{"formula": "zinc-blende GaAs", "sg": "F-43m", "case": "Ta on Ga's site, net spin 1 μB at charge +1 and 2 μB at charge 0", "xc": "DD-r2SCAN", "remark": "such barriers missed their lab check, and real ones can be far lower", "classical electron capture barrier at charge +1 from the configuration coordinate diagram [eV]": 1.50, "activation barrier for capture of an electron at charge +1, Marcus model [eV]": 1.48, "Marcus barrier height for hole trapping at the defect with charge 0 [eV]": 0.47}
{"formula": "4H-silicon carbide", "sg": "P63mc", "case": "O(C)-H(i) associate, at the k site of the C sublattice, magnetization 0 μB (charge state +1) and 1 μB (charge state 0), metastable geometry in charge state +1", "xc": "HSE06", "remark": "the carrier changes its orbital on the way; from an extrapolated curve; such barriers missed their lab check, and real ones can be far lower", "classical electron capture barrier at charge +1 from the configuration coordinate diagram [eV]": 0.03, "activation barrier for capture of an electron at charge +1, Marcus model [eV]": 0.02}
{"formula": "monoclinic zirconia", "case": "point defect Mn(Zr), net magnetization 3 μB (q = 0), 4 μB (q = -1)", "xc": "DD-r2SCAN", "remark": "from an extrapolated curve; such barriers missed their lab check, and real ones can be far lower", "classical electron capture barrier at charge 0 from the configuration coordinate diagram [eV]": 1.19}
{"formula": "anatase (titanium dioxide)", "case": "point defect N(O), total magnetic moment 1 μB for q = +2 and 0 μB for q = +1, metastable configuration at q = +2", "xc": "HISS", "remark": "one charge is never the lowest (negative U); the host also self-traps holes; such barriers missed their lab check, and real ones can be far lower", "classical barrier for hole capture at charge state +1 (configuration-coordinate diagram) [eV]": 0.48, "Marcus barrier height for hole trapping at the defect with charge +1 [eV]": 0.46}
{"formula": "β-silicon nitride", "case": "O(i)-O(i) associate, total magnetic moment 0 μB for q = -2 and 1 μB for q = -3, metastable configuration at q = -2", "xc": "HSE06", "remark": "a lower electronic state was found; one charge is never the lowest (negative U); the pair isn't bound at some charges; such barriers missed their lab check, and real ones can be far lower", "classical electron capture barrier at charge -2 from the configuration coordinate diagram [eV]": 0.20}
{"formula": "α-alumina", "sg": "R-3c", "case": "point defect N(O), net magnetization 1 μB (q = +4), 0 μB (q = +3)", "xc": "DD-r2SCAN", "remark": "it has rearranged away from the named sites; the same atoms are lower as another defect; an unsure charge correction; such barriers missed their lab check, and real ones can be far lower", "classical barrier for hole capture at charge state +3 (configuration-coordinate diagram) [eV]": 0.06, "Marcus barrier height for hole trapping at the defect with charge +3 [eV]": 0.06}
{"formula": "beta-Ga2O3", "sg": "C2/m", "case": "vacancy of Ga next to interstitial H, on the Ga site with 4 O neighbours at a mean 1.84 Å, net spin 1 μB at charge -1 and 0 μB at charge -2, in a metastable form at charge -1", "xc": "HSE06", "remark": "the carrier changes its orbital on the way; such barriers missed their lab check, and real ones can be far lower", "classical electron capture barrier at charge -1 from the configuration coordinate diagram [eV]": 0.32, "activation barrier for capture of an electron at charge -1, Marcus model [eV]": 0.43}
{"formula": "wurtzite gallium nitride", "sg": "P63mc", "case": "Be(Ga)-Mg(Ga) associate, net magnetization 1 μB (q = -1), 0 μB (q = -2)", "xc": "DD-r2SCAN", "remark": "the pair isn't bound at some charges; such barriers missed their lab check, and real ones can be far lower", "classical electron capture barrier at charge -1 from the configuration coordinate diagram [eV]": 0.90}
{"formula": "silicon-I", "case": "Au(Si)-Ga(Si) associate, net magnetization 1 μB (q = -1), 0 μB (q = -2)", "xc": "r2SCAN", "remark": "one charge would lose its carrier to a band; from an extrapolated curve; such barriers missed their lab check, and real ones can be far lower", "classical electron capture barrier at charge -1 from the configuration coordinate diagram [eV]": 0.15}
{"formula": "ferroelectric orthorhombic hafnium oxide", "case": "point defect C(O), on O bonded to 4 Hf at 2.18 Å on average, magnetization 1 μB per cell at charge +3 and 0 μB per cell at charge +2", "xc": "HISS", "remark": "it has rearranged away from the named sites; such barriers missed their lab check, and real ones can be far lower", "classical electron capture barrier at charge +3 from the configuration coordinate diagram [eV]": 1.15, "activation barrier for capture of an electron at charge +3, Marcus model [eV]": 0.90, "classical barrier for hole capture at charge state +2 (configuration-coordinate diagram) [eV]": 1.03, "Marcus barrier height for hole trapping at the defect with charge +2 [eV]": 1.02}
{"formula": "cubic yttrium oxide", "sg": "Ia-3", "case": "point defect Fe(Y), Y site surrounded by 6 O atoms averaging 2.28 Å away, m_tot(q = -1) = 4 μB, m_tot(q = -2) = 3 μB, q = -1 not in its ground-state configuration", "xc": "r2SCAN", "remark": "a real capture probably passes through an excited state; the host also self-traps holes; from an extrapolated curve; such barriers missed their lab check, and real ones can be far lower", "classical barrier for hole capture at charge state -2 (configuration-coordinate diagram) [eV]": 2.32, "Marcus barrier height for hole trapping at the defect with charge -2 [eV]": 1.99}
{"formula": "IGZO", "sg": "P2/m", "case": "Hf(In)-V(Ga) associate, with an ordered cation distribution, In sublattice site surrounded by 6 O at 2.19 Å on average, net spin moment 1 μB when the charge is -1 and 0 μB when it is -2", "xc": "r2SCAN", "remark": "such barriers missed their lab check, and real ones can be far lower", "classical electron capture barrier at charge -1 from the configuration coordinate diagram [eV]": 0.19, "activation barrier for capture of an electron at charge -1, Marcus model [eV]": 0.24, "Marcus barrier height for hole trapping at the defect with charge -2 [eV]": 0.03}